First-principles data

According to r2SCAN+rVV10, LiZr2S4 (Fd-3m, #227) has a net magnetic moment μ of 0.00 μB per atom.